First-principles data

La2Ni (I4/mcm) / r2SCAN+rVV10 / energy of formation: -0.12 eV per atom
NbWMo2Si8 (Pmmm) / HSEsol / volume: 13.4 Å³ per atom